Simulation summary

BiRuY3 in P21/m by r2SCAN+rVV10 → net magnetization 0.0 Bohr magnetons per atom